First-principles data

Compound & Theory & Remark & Result \\
\hline
hexagonal TaB$_2$(10$\bar{1}$1)/wurtzite-derived Mg$_2$PN$_3$(100) interface & r2SCAN+rVV10 with HSE06 band edges & this method failed a lab check: a barrier's change between two metals on one substrate & E$_c$ − E$_F$ at the interface 3.55 eV; E$_F$ − E$_v$ at the interface 1.60 eV \\
cubic RuAl(110) on tetragonal InGaAs$_2$(100) [zincblende (110)] & r2SCAN+rVV10 & this method failed a lab check: work of separation & work per unit area to separate the interface into two free surfaces 2.28 J m-2 \\
I41/a BaMoO4(112) on R-3m Ge4As2Te7(0001) & r2SCAN+rVV10 & - & work per unit area to separate the interface into two free surfaces 0.41 J m-2; closest atomic contact across the interface 2.82 Å; interfacial dipole energy -0.07 eV \\
NiAl(110) deposited on ZrC(001) & r2SCAN+rVV10 & - & reversible work per unit area to separate the interface into two free surfaces 2.29 J m-2; work of adhesion W$_{ad}$ (at most 2γ_metal) 2.29 J m-2; Young's contact angle 82 deg; interfacial distance 2.26 Å \\
tetragonal W$_5$Si$_3$(101) on rhombohedral GaF$_3$(01$\bar{1}$2) & r2SCAN+rVV10 & this method failed a lab check: work of separation & work per unit area to separate the interface into two free surfaces 1.54 J m-2 \\
P63/mmc Ru(10-10) on Pnnm RuP2(101) & r2SCAN+rVV10 & - & closest atomic contact across the interface 2.19 Å; interfacial dipole energy 0.02 eV \\
a-Al$_2$O$_3$ covered by Al$_3$Sb & r2SCAN with HSE06 band edges & a learned potential made the glass; doubtful & E$_F$ − E$_v$ at the interface 4.596 eV \\
Sr(111) on Mo-ended Mo3Si(001) (A15 structure) & r2SCAN+rVV10 & - & reversible work per unit area to separate the interface into two free surfaces 1.89 J m-2; work of adhesion W$_{ad}$ (at most 2γ_metal) 0.86 J m-2; Young's contact angle 0 deg; interfacial distance 2.11 Å \\
α-Zn$_2$SiO$_4$(11$\bar{2}$0) on ferroelectric orthorhombic ZrO$_2$(110) & r2SCAN+rVV10 & - & work per unit area to separate the interface into two free surfaces 1.67 J m-2; closest atomic contact across the interface 1.99 Å; interfacial dipole energy 1.92 eV \\
P21/c Ag2SiS3(10-1) on P-3m1 La2O3(0001) & r2SCAN+rVV10 & - & work per unit area to separate the interface into two free surfaces 0.69 J m-2; closest atomic contact across the interface 1.65 Å; interfacial dipole energy 1.14 eV \\
monolayer Mo$_{0.75}$W$_{0.25}$Te$_2$ stacked on monolayer MoSeS & r2SCAN+rVV10 & - & interlayer binding energy per unit area 17.64 meV/Å²; interlayer distance 3.61 Å; interface dipole potential step -0.153 eV \\
a-SiO$_2$ covered by Pt$_3$V & r2SCAN with HSE06 band edges & a learned potential made the glass; doubtful & E$_F$ − E$_v$ at the interface 4.372 eV \\
TaNi$_3$ deposited on Si(110) & DFT (r2SCAN) & - & interfacial energy σ 0.19 J m-2 \\
a-Al$_2$O$_3$ covered by Y$_3$Pt & DFT (r2SCAN) & a learned potential made the glass; this method failed a lab check: effective work function on HfO₂ & EWF 3.387 eV \\
P42/nmc ZrO2(001) on C2/c MgGeO3(110) & r2SCAN+rVV10 with HSE06 band edges & - & VBO (film relative to the substrate) -0.56 eV; CBO (film relative to the substrate) 0.55 eV \\
cubic CdSe(110)/cubic GaSb(110) interface & r2SCAN+rVV10 & - & VBO (film relative to the substrate) -1.33 eV \\